Simulation summary

| Crystal | Case | Theory | Remark | Result |
|---|---|---|---|---|
| reaction Ti(N(CH3)2)3(Cp)* → Ti(CH3NCH2)(N(CH3)2)2(Cp)* + H* on Al-terminated γ-TiAl(110) | - | optB88-vdW//rev-vdW-DF2 | this method puts whole depositions too far uphill | reaction energy (each species adsorbed separately) -0.19 eV |
| HfO2:Ba (6.25 cat%) in the monoclinic P21/c phase with compensating V_O on 3.12% of sites | unstressed, disorder represented by a single Hf30Ba2O62 quasirandom cell | r2SCAN | - | mean static permittivity (at fixed strain) 19.1; lowest principal static permittivity (at fixed strain) 15.8; middle principal static permittivity (at fixed strain) 19.1; highest principal static permittivity (at fixed strain) 22.4 |